Relaxed structures from a DFT study of Cu on Al's site at the Al core of the 30° Shockley partial in AlAs (F-43m)

They can include metastable forms and reference structures, such as a clean host or a free molecule. Learned potentials proposed many of the starting structures, and made any amorphous part.

The defect in the dipole's cell (Al287As288Cu), relaxed in r2SCAN:
576
Lattice="21.4726 -19.6914 0.9582 20.3661 19.6914 -0.876 0 0 16.0645" pbc="T T T"
As 12.512 9.418 -0.374
Al 14.85 10.228 -0.255
Al 28.775 10.227 -0.302
As 17.217 6.143 -0.202
As 24.192 6.132 -0.165
Al 26.512 6.94 -0.205
Al 19.544 6.952 -0.167
As 19.514 9.41 -0.187
As 26.467 9.399 -0.229
Al 21.838 10.221 -0.179
As 14.875 12.694 -0.235
As 21.834 12.682 -0.15
Al 17.21 13.509 -0.159
Al 24.151 13.496 -0.178
As 21.942 2.857 -0.084
Al 17.286 3.688 -0.133
Al 24.255 3.675 -0.099
As 17.271 15.971 -0.074
As 24.17 15.956 -0.106
Al 19.607 16.806 -0.05
Al 15.238 0.416 0.042
Al 22.076 0.403 0.047
As 12.993 -0.461 0.127
Al 19.902 -2.87 0.171
Al 26.916 -2.86 0.239
Al 13.014 -2.926 0.28
As 29.341 -6.954 0.387
As 31.69 -3.605 0.376
Al 10.743 -6.312 0.464
Al 31.669 -6.095 0.478
As 10.777 -3.898 0.468
As 8.401 -7.018 0.592
Al 6.102 -2.902 0.707
Al 34.053 -2.88 0.782
As 6.148 -0.428 0.846
Al 3.909 0.444 0.95
As 34.318 -0.427 1.113
As 41.27 -0.421 1.058
Al 38.972 0.421 1.117
As 4.236 2.887 1.2
Al 6.596 3.686 1.269
Al 34.548 3.755 1.412
As 6.653 6.147 1.373
Al 32.251 0.746 1.465
As 34.586 6.203 1.506
Al 8.999 6.933 1.556
Al 11.345 10.26 1.612
As 11.44 2.819 1.665
As 32.251 3.077 1.691
As 13.707 6.139 1.711
Al 29.994 6.978 1.728
As 29.941 9.438 1.68
As 9.596 -0.615 1.754
Al 13.764 3.679 1.787
As 20.709 6.134 1.849
As 27.679 6.138 1.787
Al 23.031 6.944 1.843
Al 16.04 6.954 1.793
As 16.022 9.416 1.766
As 22.995 9.403 1.825
Al 18.353 10.227 1.82
Al 25.314 10.212 1.788
As 18.365 12.689 1.849
As 25.3 12.672 1.812
As 18.456 2.862 1.898
As 25.419 2.864 1.906
Al 20.776 3.677 1.913
Al 27.739 3.675 1.896
Al 20.69 13.507 1.868
As 20.74 15.968 1.949
Al 23.061 16.802 1.929
As 30.206 -0.385 2.047
Al 25.575 0.415 2.043
As 16.306 -0.414 2.104
As 23.268 -0.42 2.057
Al 11.785 0.403 2.054
Al 18.61 0.41 2.061
As 18.761 -16.811 2.195
Al 21.077 -15.983 2.16
As 21.145 -13.523 2.241
As 21.083 -3.69 2.186
Al 16.438 -2.872 2.212
Al 23.4 -2.873 2.194
Al 16.52 -12.688 2.297
Al 23.467 -12.705 2.251
As 16.533 -10.232 2.327
As 23.494 -10.243 2.282
Al 18.843 -9.42 2.282
Al 25.821 -9.427 2.327
As 18.824 -6.962 2.268
As 25.819 -6.964 2.302
Al 14.179 -6.168 2.35
Al 21.139 -6.147 2.252
As 14.14 -3.706 2.307
As 28.119 -3.675 2.285
Al 30.451 -2.833 2.33
Al 28.148 -6.14 2.372
Al 9.564 -3.018 2.394
As 30.494 -10.28 2.472
Al 11.89 -9.457 2.469
As 11.88 -7.005 2.494
As 32.836 -6.951 2.519
Al 7.242 -6.21 2.612
Al 35.18 -6.165 2.722
As 7.253 -3.757 2.664
Al 7.499 0.414 2.732
As 35.228 -3.697 2.803
Al 37.582 -2.882 2.894
As 2.84 -0.424 2.967
Al 0.55 0.421 3.021
As 37.759 -0.418 3.093
Al 35.484 0.478 3.156
As 7.819 2.824 3.263
As 35.652 2.915 3.425
Al 33.38 6.984 3.534
Al 10.189 3.591 3.607
As 10.182 6.075 3.593
As 12.513 9.415 3.644
Cu 31.093 3.764 3.663
As 31.134 6.13 3.667
Al 12.512 6.938 3.697
Al 28.789 10.237 3.7
As 14.944 2.857 3.835
As 17.213 6.134 3.816
As 24.197 6.134 3.848
Al 19.541 6.947 3.85
Al 26.517 6.947 3.794
As 19.517 9.408 3.829
As 26.476 9.41 3.783
Al 14.847 10.233 3.762
Al 21.841 10.223 3.836
As 14.867 12.702 3.784
Al 24.167 13.505 3.836
As 21.946 2.858 3.93
As 28.91 2.907 3.866
Al 17.277 3.675 3.888
Al 24.257 3.675 3.908
As 21.848 12.686 3.865
Al 17.203 13.511 3.856
As 17.254 15.975 3.941
As 24.218 15.972 3.907
Al 22.095 0.405 4.047
Al 28.978 0.514 4.014
Al 19.589 16.804 3.965
As 19.797 -0.419 4.061
As 26.722 -0.436 4.072
Al 15.084 0.409 4.08
As 22.224 -16.81 4.161
Al 17.602 -15.978 4.216
Al 24.554 -15.982 4.174
As 17.609 -3.695 4.215
As 24.578 -3.701 4.222
Al 19.914 -2.873 4.185
As 12.747 -0.428 4.191
As 17.668 -13.518 4.292
As 24.626 -13.523 4.263
Al 19.981 -12.702 4.256
Al 26.959 -12.71 4.329
As 20.001 -10.241 4.288
As 26.993 -10.245 4.349
Al 15.371 -9.428 4.347
Al 22.32 -9.427 4.286
As 15.356 -6.972 4.34
As 22.306 -6.968 4.269
Al 17.662 -6.151 4.278
Al 24.63 -6.156 4.296
Al 12.957 -2.884 4.3
Al 26.899 -2.876 4.261
As 13.076 -10.257 4.436
As 29.338 -6.954 4.407
As 31.686 -3.611 4.408
Al 29.327 -9.431 4.456
Al 10.689 -6.152 4.486
Al 31.667 -6.101 4.499
As 10.645 -3.658 4.498
As 8.395 -6.996 4.606
Al 6.175 -2.901 4.718
Al 34.046 -2.866 4.808
As 6.435 -0.434 4.812
Al 4.094 0.412 4.936
As 34.282 -0.406 5.129
As 41.195 -0.422 5.074
Al 38.901 0.425 5.134
As 4.268 2.87 5.207
Al 6.615 3.675 5.268
As 6.663 6.14 5.377
Al 34.531 3.763 5.485
As 34.583 6.209 5.518
As 32.228 3.075 5.644
Al 9.004 6.933 5.565
Al 29.986 6.984 5.625
Al 11.346 10.261 5.629
Al 32.25 0.747 5.728
As 11.397 2.789 5.706
As 13.695 6.121 5.732
As 29.937 9.442 5.693
Al 13.741 3.654 5.813
Al 27.701 3.677 5.808
As 27.673 6.143 5.793
Al 16.032 6.945 5.808
As 16.019 9.409 5.779
As 22.995 9.4 5.84
Al 18.351 10.224 5.833
Al 25.313 10.208 5.799
As 25.295 12.666 5.833
As 18.463 2.861 5.912
As 25.395 2.859 5.932
Al 20.781 3.675 5.928
As 20.711 6.132 5.864
Al 23.033 6.941 5.854
As 18.366 12.687 5.859
Al 20.692 13.507 5.878
Al 23.065 16.807 5.928
Al 18.624 0.408 6.045
Al 25.531 0.409 6.047
As 20.744 15.969 5.951
As 16.327 -0.421 6.058
As 23.235 -0.427 6.077
As 30.171 -0.405 6.05
As 18.744 -16.811 6.208
Al 21.064 -15.982 6.175
As 21.076 -3.694 6.208
Al 16.438 -2.878 6.211
Al 23.391 -2.878 6.211
As 21.137 -13.523 6.257
Al 16.519 -12.689 6.317
Al 23.459 -12.701 6.269
As 16.531 -10.232 6.349
As 23.49 -10.241 6.298
Al 18.841 -9.422 6.302
Al 25.818 -9.428 6.346
As 18.82 -6.964 6.29
As 25.814 -6.966 6.319
Al 14.182 -6.174 6.347
Al 21.135 -6.151 6.272
As 14.141 -3.715 6.285
As 28.11 -3.681 6.305
Al 11.658 0.389 6.273
Al 11.888 -9.463 6.436
As 11.882 -7.012 6.44
Al 28.143 -6.145 6.393
Al 30.441 -2.844 6.364
As 30.496 -10.28 6.485
As 32.835 -6.95 6.539
Al 7.238 -6.222 6.638
Al 9.537 -3.014 6.631
Al 35.175 -6.15 6.742
As 7.232 -3.773 6.719
As 35.216 -3.679 6.831
Al 37.574 -2.877 6.914
As 2.862 -0.416 6.908
Al 0.563 0.421 6.982
Al 7.369 0.439 6.955
As 37.726 -0.415 7.126
Al 35.43 0.46 7.225
As 9.541 -0.607 7.254
As 7.782 2.859 7.3
As 35.671 2.902 7.455
Al 33.415 7.004 7.544
Al 10.166 3.609 7.636
As 10.174 6.088 7.611
Al 31.109 3.782 7.677
As 31.098 6.228 7.668
Al 12.509 6.942 7.713
As 12.513 9.418 7.659
Al 28.775 10.227 7.709
As 14.967 2.859 7.848
As 17.219 6.142 7.83
Al 26.51 6.941 7.799
As 19.515 9.409 7.845
As 26.467 9.4 7.801
Al 14.85 10.233 7.774
As 14.874 12.7 7.791
As 28.838 2.896 7.851
Al 17.288 3.686 7.9
Al 24.249 3.673 7.933
As 24.191 6.13 7.866
Al 19.546 6.95 7.864
Al 21.839 10.22 7.85
As 21.836 12.681 7.88
Al 17.209 13.512 7.868
Al 24.152 13.495 7.851
As 17.271 15.974 7.947
As 24.171 15.956 7.924
Al 28.961 0.457 8.01
As 21.938 2.855 7.955
Al 19.606 16.807 7.975
As 19.762 -0.417 8.087
As 26.687 -0.42 8.069
Al 15.24 0.416 8.075
Al 22.073 0.4 8.073
As 22.229 -16.812 8.164
Al 17.612 -15.981 8.24
Al 24.561 -15.985 8.176
As 17.59 -3.69 8.234
As 24.576 -3.697 8.238
Al 19.9 -2.872 8.202
As 12.995 -0.461 8.16
As 17.67 -13.521 8.31
As 24.629 -13.526 8.269
Al 19.982 -12.702 8.275
Al 26.964 -12.721 8.339
As 20.003 -10.243 8.305
Al 22.321 -9.427 8.305
As 22.308 -6.968 8.286
Al 24.63 -6.154 8.312
Al 17.649 -6.149 8.295
Al 13.015 -2.926 8.312
Al 26.895 -2.866 8.277
As 26.995 -10.254 8.363
Al 15.358 -9.426 8.363
As 15.337 -6.967 8.359
As 29.338 -6.959 8.424
As 31.689 -3.612 8.43
As 13.045 -10.23 8.452
Al 29.328 -9.435 8.471
Al 10.743 -6.312 8.493
Al 31.666 -6.097 8.517
As 10.778 -3.899 8.501
As 8.401 -7.019 8.623
Al 6.103 -2.903 8.738
Al 34.043 -2.814 8.841
As 6.149 -0.429 8.875
Al 3.91 0.444 8.977
As 41.259 -0.419 9.072
Al 38.956 0.418 9.123
As 34.183 -0.361 9.192
As 4.239 2.886 9.23
Al 6.598 3.686 9.301
As 6.654 6.146 9.405
Al 34.536 3.757 9.489
As 34.581 6.203 9.534
Al 9 6.933 9.588
Al 11.346 10.261 9.646
As 11.44 2.819 9.698
As 32.227 3.035 9.678
As 13.707 6.139 9.744
Al 29.954 7.013 9.691
As 29.936 9.459 9.711
As 9.596 -0.615 9.787
Al 13.764 3.679 9.819
As 27.661 6.147 9.815
Al 16.04 6.955 9.823
As 16.022 9.416 9.794
Al 18.353 10.228 9.849
Al 25.312 10.214 9.816
As 25.299 12.673 9.845
As 18.457 2.862 9.933
As 25.418 2.861 9.948
Al 27.722 3.688 9.883
As 20.71 6.134 9.882
Al 23.031 6.945 9.872
As 22.994 9.404 9.857
As 18.365 12.69 9.877
Al 20.69 13.508 9.897
As 30.071 -0.429 10.003
Al 20.775 3.676 9.95
As 20.739 15.97 9.975
Al 23.06 16.802 9.958
As 16.309 -0.415 10.138
As 23.249 -0.423 10.093
Al 11.786 0.403 10.087
Al 18.614 0.409 10.096
Al 25.549 0.408 10.077
As 18.764 -16.816 10.222
Al 21.078 -15.985 10.189
As 21.077 -3.692 10.219
Al 16.439 -2.872 10.245
Al 23.393 -2.876 10.227
As 21.144 -13.526 10.271
Al 16.523 -12.689 10.33
Al 23.466 -12.708 10.283
As 23.49 -10.247 10.314
Al 18.841 -9.422 10.315
As 18.821 -6.964 10.3
As 25.809 -6.973 10.334
Al 21.136 -6.149 10.286
As 14.14 -3.707 10.34
As 28.093 -3.693 10.319
Al 32.202 0.686 10.333
As 16.529 -10.233 10.359
Al 25.816 -9.434 10.36
Al 14.179 -6.167 10.381
Al 28.135 -6.152 10.407
Al 9.564 -3.018 10.426
Al 30.411 -2.833 10.361
As 30.496 -10.28 10.505
Al 11.893 -9.453 10.492
As 11.879 -7.003 10.526
As 32.839 -6.95 10.553
Al 7.242 -6.211 10.642
Al 35.183 -6.158 10.749
As 7.253 -3.757 10.697
As 35.24 -3.694 10.824
Al 7.498 0.413 10.764
Al 37.594 -2.882 10.921
As 2.84 -0.424 10.992
Al 0.55 0.421 11.039
As 37.81 -0.427 11.113
Al 35.513 0.393 11.187
As 7.818 2.824 11.295
As 35.669 2.865 11.449
Al 10.188 3.59 11.639
As 10.181 6.074 11.625
Al 33.431 6.997 11.567
Al 31.146 3.837 11.722
As 31.1 6.267 11.701
Al 12.511 6.938 11.729
As 12.514 9.414 11.676
Al 28.781 10.243 11.736
As 17.212 6.135 11.847
Al 26.508 6.955 11.829
As 26.472 9.414 11.818
Al 14.849 10.23 11.791
As 14.871 12.696 11.808
As 14.942 2.857 11.868
As 28.891 2.869 11.885
Al 17.274 3.676 11.921
Al 24.261 3.678 11.95
As 24.194 6.136 11.883
Al 19.541 6.949 11.882
As 19.515 9.41 11.861
Al 21.84 10.225 11.868
As 21.845 12.689 11.896
Al 17.205 13.508 11.887
Al 24.165 13.506 11.868
As 24.215 15.974 11.939
As 21.951 2.859 11.968
As 17.262 15.969 11.97
Al 19.594 16.802 11.995
As 19.8 -0.418 12.1
As 26.701 -0.419 12.113
Al 15.085 0.408 12.112
Al 22.099 0.406 12.093
Al 29.002 0.4 12.054
As 22.229 -16.811 12.188
Al 17.605 -15.988 12.241
Al 24.557 -15.982 12.204
As 17.609 -3.695 12.249
Al 19.915 -2.873 12.22
As 12.748 -0.428 12.223
As 17.67 -13.525 12.322
As 24.629 -13.522 12.294
Al 19.984 -12.704 12.287
As 20.001 -10.243 12.32
Al 22.32 -9.426 12.319
As 22.306 -6.967 12.302
Al 17.661 -6.152 12.311
Al 24.629 -6.153 12.329
As 24.575 -3.696 12.256
Al 12.957 -2.884 12.333
Al 26.895 -2.866 12.295
Al 26.961 -12.708 12.361
As 26.996 -10.243 12.381
Al 15.373 -9.429 12.381
As 15.354 -6.974 12.373
As 29.345 -6.949 12.437
As 31.705 -3.589 12.425
As 13.068 -10.251 12.47
Al 29.33 -9.427 12.488
Al 10.689 -6.151 12.519
Al 31.673 -6.081 12.526
As 10.644 -3.658 12.531
As 8.393 -6.993 12.64
Al 6.173 -2.901 12.75
Al 34.086 -2.852 12.837
As 6.431 -0.433 12.844
Al 32.292 0.686 12.93
Al 4.089 0.413 12.967
As 41.225 -0.425 13.102
As 34.434 -0.442 13.233
Al 38.938 0.42 13.154
As 4.266 2.87 13.24
Al 6.614 3.675 13.301
As 6.663 6.14 13.409
Al 34.575 3.764 13.485
As 34.596 6.209 13.555
Al 9.004 6.933 13.597
As 11.396 2.789 13.739
As 32.29 3.011 13.692
Al 29.956 7.013 13.738
As 29.936 9.459 13.733
Al 11.346 10.263 13.659
Al 13.739 3.654 13.845
As 13.695 6.12 13.764
As 27.662 6.147 13.833
Al 16.031 6.945 13.84
As 16.018 9.409 13.811
Al 25.31 10.21 13.838
As 18.461 2.863 13.944
Al 27.728 3.687 13.889
As 20.711 6.134 13.897
Al 23.031 6.945 13.891
As 22.993 9.403 13.873
Al 18.35 10.224 13.866
As 18.365 12.687 13.894
As 25.293 12.667 13.866
Al 20.69 13.508 13.912
As 25.422 2.862 13.964
Al 20.779 3.678 13.961
As 20.742 15.97 13.987
Al 23.063 16.808 13.963
As 16.327 -0.421 14.091
As 23.253 -0.42 14.124
As 30.305 -0.35 14.061
Al 18.624 0.409 14.08
Al 25.555 0.41 14.108
As 18.759 -16.812 14.23
Al 21.074 -15.981 14.202
As 21.081 -3.69 14.242
Al 16.438 -2.877 14.244
Al 23.397 -2.873 14.248
As 21.143 -13.521 14.287
Al 16.534 -12.684 14.347
Al 23.464 -12.697 14.3
As 23.494 -10.237 14.329
Al 18.845 -9.418 14.335
As 18.823 -6.961 14.323
As 25.822 -6.959 14.35
Al 21.139 -6.147 14.305
As 14.141 -3.714 14.318
As 28.127 -3.666 14.328
Al 11.657 0.389 14.305
As 16.534 -10.229 14.382
Al 25.821 -9.423 14.377
Al 14.184 -6.172 14.381
Al 28.151 -6.132 14.419
Al 30.451 -2.79 14.36
As 30.497 -10.28 14.517
Al 11.893 -9.457 14.48
As 11.882 -7.009 14.473
As 32.837 -6.947 14.565
Al 7.236 -6.221 14.674
Al 9.536 -3.014 14.664
Al 35.184 -6.171 14.771
As 7.23 -3.772 14.751
As 35.241 -3.71 14.852
Al 37.592 -2.885 14.948
As 2.864 -0.415 14.945
Al 0.565 0.422 15.022
Al 7.366 0.439 14.987
As 37.819 -0.43 15.167
Al 35.548 0.449 15.226
As 9.539 -0.606 15.286
As 7.78 2.859 15.333
As 35.7 2.894 15.461
As 10.173 6.087 15.643
Al 33.424 7.005 15.587
Al 10.165 3.608 15.669
Al 31.152 3.765 15.73
As 31.114 6.216 15.719
Al 12.508 6.942 15.745
As 14.965 2.859 15.88
As 28.874 2.9 15.909
Al 29.059 0.462 16.027
As 19.765 -0.414 16.121
As 26.764 -0.409 16.117
As 22.228 -16.81 16.199
Al 24.56 -15.984 16.21
Al 17.632 -15.978 16.259
As 17.678 -13.518 16.341
As 24.63 -13.524 16.301
Al 19.989 -12.699 16.306
As 20.009 -10.239 16.337
Al 22.327 -9.422 16.336
As 22.316 -6.962 16.318
Al 17.65 -6.148 16.329
Al 24.639 -6.146 16.344
As 17.591 -3.688 16.266
As 24.592 -3.687 16.271
Al 26.965 -12.719 16.371
As 26.996 -10.25 16.394
Al 15.361 -9.424 16.399
As 15.339 -6.965 16.392
As 13.049 -10.229 16.489
Al 29.329 -9.432 16.502
